Simulation summary

HgZn4S2Te3 [Cm], -2.25% biaxial strain in the (001) plane, other dimensions held | HSE06 hybrid DFT | theoretical band-gap energy 1.59 eV